First-principles data

hafnium rhodium carbide Hf3Rh2C2 in I4/mmm by DFT-r2SCAN -> nearest neighbours (Rh–C) 2.10 Å, nearest neighbours (Hf–C) 2.22 Å, nearest neighbours (Hf–Rh) 2.74 Å
Sr17Ta10S42 in P1 by r²SCAN+rVV10 -> nearest neighbours (Ta–S) 2.23 Å, nearest neighbours (Sr–S) 2.92 Å
Hf-Pt-In compound HfPt12In3 in P4/mmm by DFT-r2SCAN -> nearest neighbours (Hf–Pt) 2.81 Å, nearest neighbours (Pt–Pt) 2.81 Å, nearest neighbours (Pt–In) 2.82 Å
barium technetium oxide BaTc2O8 in C2/m by DFT-r2SCAN -> nearest neighbours (Tc–O) 1.70 Å, nearest neighbours (Ba–O) 2.74 Å
Mg-Pt-Ag compound Mg4PtAg in C2/m by DFT-r2SCAN -> nearest neighbours (Mg–Pt) 2.72 Å, nearest neighbours (Mg–Ag) 2.83 Å
hexagonal Ni2Si by DFT-r2SCAN -> nearest neighbours (Ni–Si) 2.23 Å, nearest neighbours (Ni–Ni) 2.46 Å
ruthenium boride RuB in P63/mmc by DFT-r2SCAN -> nearest neighbours (Ru–B) 2.19 Å
Cs2KMnCl6 in I4/mmm by r²SCAN+U+rVV10 -> nearest neighbours (Mn–Cl) 2.31 Å, nearest neighbours (K–Cl) 2.92 Å, nearest neighbours (Cs–Cl) 3.71 Å
CaNb2Ga4 in I4/mmm by DFT-r2SCAN -> nearest neighbours (Ga–Ga) 2.72 Å, nearest neighbours (Nb–Nb) 2.75 Å, nearest neighbours (Ca–Ga) 2.89 Å
Ti4InGeN2 in P-6m2 by DFT-r2SCAN -> nearest neighbours (Ti–N) 2.08 Å, nearest neighbours (Ti–Ge) 2.69 Å, nearest neighbours (Ti–In) 2.98 Å
C13H21NO4S in C2 by r²SCAN+rVV10 -> nearest neighbours (H–O) 0.97 Å, nearest neighbours (C–H) 1.08 Å, nearest neighbours (C–O) 1.41 Å, nearest neighbours (O–S) 1.44 Å, nearest neighbours (C–N) 1.45 Å, nearest neighbours (C–C) 1.51 Å
yttrium silver tin sulfide YAgSn2S4 in P2/m by DFT-r2SCAN -> nearest neighbours (Y–S) 2.76 Å, nearest neighbours (Ag–S) 2.82 Å, nearest neighbours (Sn–S) 2.86 Å
vanadium manganese ruthenium silicide VMnRuSi in F-43m by DFT-r2SCAN -> nearest neighbours (Mn–Si) 2.50 Å, nearest neighbours (V–Mn) 2.50 Å, nearest neighbours (V–Ru) 2.50 Å
C16H20CoN14S2 in P-1 by r²SCAN+rVV10 -> nearest neighbours (C–H) 1.08 Å, nearest neighbours (C–N) 1.18 Å, nearest neighbours (C–S) 1.62 Å, nearest neighbours (Co–N) 2.05 Å
C18H22N2O10 in P-1 by r²SCAN+rVV10 -> nearest neighbours (H–O) 0.98 Å, nearest neighbours (H–N) 1.01 Å, nearest neighbours (C–H) 1.08 Å, nearest neighbours (C–O) 1.23 Å, nearest neighbours (C–C) 1.33 Å
Rb2PdCl3F in Amm2 by r²SCAN+rVV10 -> nearest neighbours (Pd–F) 2.02 Å, nearest neighbours (Pd–Cl) 2.27 Å, nearest neighbours (Rb–F) 2.88 Å
β-NaTiP2O7 by r²SCAN+U -> nearest neighbours (P–O) 1.50 Å, nearest neighbours (Ti–O) 2.00 Å, nearest neighbours (Na–O) 2.42 Å
Hf-Cd-In compound HfCd2In in P4/mmm by DFT-r2SCAN -> nearest neighbours (Cd–Cd) 3.05 Å, nearest neighbours (Hf–In) 3.05 Å
Sr-La-Ga compound SrLa2Ga6 in P6/mmm by DFT-r2SCAN -> nearest neighbours (Ga–Ga) 2.46 Å, nearest neighbours (La–Ga) 3.37 Å, nearest neighbours (Sr–Ga) 3.38 Å
alpha-Tb by DFT-r2SCAN -> nearest neighbours (Tb–Tb) 3.55 Å
Ba4Fe3Se10 in P21/c by r²SCAN+rVV10 -> nearest neighbours (Fe–Se) 2.40 Å, nearest neighbours (Se–Se) 2.47 Å, nearest neighbours (Fe–Fe) 2.64 Å, nearest neighbours (Ba–Se) 3.25 Å
yttrium iridium palladium germanide YIrPdGe2 in I-4m2 by DFT-r2SCAN -> nearest neighbours (Ge–Ge) 2.46 Å, nearest neighbours (Ir–Ge) 2.48 Å, nearest neighbours (Pd–Ge) 2.48 Å, nearest neighbours (Y–Ge) 3.19 Å
BaPt4Au8 in I4/mmm by DFT-r2SCAN -> nearest neighbours (Pt–Au) 2.74 Å, nearest neighbours (Ba–Au) 3.22 Å
Y6RhAg5 in Cmmm by DFT-r2SCAN -> nearest neighbours (Y–Rh) 3.01 Å, nearest neighbours (Y–Ag) 3.05 Å